{"compound": "MgFeO2", "space_group": "I41/amd", "method": "r2SCAN", "ρ_calc [g/cm3]": 4.85, "E_hull (compound itself excluded from the hull) [meV per atom]": 121, "cohesive energy [eV per atom]": 5.10}
{"compound": "V17Si40", "space_group": "C2", "method": "r2SCAN", "ρ_calc [g/cm3]": 4.43, "E_hull (compound itself excluded from the hull) [meV per atom]": 79, "cohesive energy [eV per atom]": 5.01, "density of states at the Fermi level [per eV per atom]": 0.53}
{"compound": "Bi2Te3", "space_group": "P-3m1", "observed": "Bi2Te3 (R-3m): density = 7.5 g/cm³ (solid at its melting point), cohesive energy = 2.34 eV per atom (heats of formation)", "method": "r²SCAN+rVV10", "ρ_calc [g/cm3]": 7.46, "E_hull (compound itself excluded from the hull) [meV per atom]": -59, "cohesive energy [eV per atom]": 2.79}
{"compound": "ScHf4O9(OH)", "space_group": "Pca21", "method": "r2SCAN", "ρ_calc [g/cm3]": 8.79, "E_hull (compound itself excluded from the hull) [meV per atom]": 23, "cohesive energy [eV per atom]": 7.30}
{"compound": "Cu11Hg4Si5Te20", "space_group": "I-42m", "method": "r2SCAN", "ρ_calc [g/cm3]": 6.32, "E_hull (compound itself excluded from the hull) [meV per atom]": 4, "cohesive energy [eV per atom]": 2.98, "density of states at the Fermi level [per eV per atom]": 0.18}
{"compound": "Cr3SnC6SbTe2", "space_group": "P3m1", "method": "r2SCAN", "ρ_calc [g/cm3]": 4.88, "E_hull (compound itself excluded from the hull) [meV per atom]": 87, "cohesive energy [eV per atom]": 5.17, "density of states at the Fermi level [per eV per atom]": 0.16}
{"compound": "KNaGa2Ti4O12", "space_group": "P2_1/m", "method": "r²SCAN+rVV10", "ρ_calc [g/cm3]": 3.91, "E_hull (compound itself excluded from the hull) [meV per atom]": 46, "cohesive energy [eV per atom]": 5.96}
{"compound": "Mg3Co4Al8", "space_group": "Fm-3m", "method": "r2SCAN", "ρ_calc [g/cm3]": 4.11, "E_hull (compound itself excluded from the hull) [meV per atom]": 119, "cohesive energy [eV per atom]": 3.75, "density of states at the Fermi level [per eV per atom]": 0.37}
{"compound": "NbC", "space_group": "P-6m2", "observed": "NbC (B1, Fm-3m): cohesive energy = 1570 kJ/mol; NbC (cubic, Fm-3m): density = 7.82 g/cm³ (298 K)", "method": "r2SCAN", "ρ_calc [g/cm3]": 7.47, "cohesive energy [eV per atom]": 7.23, "density of states at the Fermi level [per eV per atom]": 0.48}
{"compound": "Cu5Sc3In2O10", "space_group": "C2221", "method": "r2SCAN", "ρ_calc [g/cm3]": 5.33, "E_hull (compound itself excluded from the hull) [meV per atom]": 36, "cohesive energy [eV per atom]": 5.29}
{"compound": "AgCuGa2Te2Se2", "space_group": "C2", "method": "r²SCAN+rVV10", "ρ_calc [g/cm3]": 5.86, "E_hull (compound itself excluded from the hull) [meV per atom]": 34, "cohesive energy [eV per atom]": 3.37}
{"compound": "AgZn2GaS4", "space_group": "I-42m", "method": "r2SCAN", "ρ_calc [g/cm3]": 4.42, "E_hull (compound itself excluded from the hull) [meV per atom]": 10, "cohesive energy [eV per atom]": 3.34}
{"compound": "yttrium aluminium monoclinic (Y4Al2O9)", "observed": "density = 4.497 g/cm³ (ceramic, 99.5% dense, spark plasma sintered at 1800 C, Archimedes)", "method": "r2SCAN", "ρ_calc [g/cm3]": 4.51, "E_hull (compound itself excluded from the hull) [meV per atom]": 20, "cohesive energy [eV per atom]": 6.98}
{"compound": "Mg2MnGeO6", "space_group": "R-3", "method": "r²SCAN+U", "ρ_calc [g/cm3]": 4.67, "E_hull (compound itself excluded from the hull) [meV per atom]": 5}
{"compound": "Sc6Zr2N7", "space_group": "Fm-3m", "method": "r2SCAN", "ρ_calc [g/cm3]": 4.92, "E_hull (compound itself excluded from the hull) [meV per atom]": 26, "cohesive energy [eV per atom]": 6.61, "density of states at the Fermi level [per eV per atom]": 0.24}
{"compound": "LuCuO3", "space_group": "Pnma", "method": "r²SCAN+U+rVV10", "ρ_calc [g/cm3]": 8.88, "E_hull (compound itself excluded from the hull) [meV per atom]": 70}